Computed values

trigonal Ta$_2$N (No. 162), Br$_\text{i}$ migration, at the energy maximum along the 3D migration pathway, 5 Ta and 3 N around Br, host Ta pushed off regular sites by r2SCAN → lower Br vibrational frequency ħω normal to the jump path in a rigid host lattice 38 meV, energy ħω of the higher of the two Br modes transverse to the diffusion path (frozen lattice) 45 meV